First-principles data

Crystal	Symmetry	System	Theory	Remark	Electron effective mass m* [m0]	expt.
rhombohedral indium sesquioxide	-	+3.6% biaxial strain in the (0001) plane	PW91	-	0.11	unstrained In2O3 (Ia-3): electron mass = 0.3 m_e (crystalline)
MoSSe	-	ultrathin sheet, -1.5% uniaxial strain in its plane, at right angles to a shortest lattice vector	GFN1-xTB (tight binding)	-	0.58	-
PbZrO3	Amm2	+1% biaxial strain in the (001) plane	LDA	-	0.33	-
Ba2AlTaO6 (barium aluminum tantalate)	P4/mmm, #123	-2% biaxial strain in the (100) plane	GGA-PBEsol	doubtful	0.41	-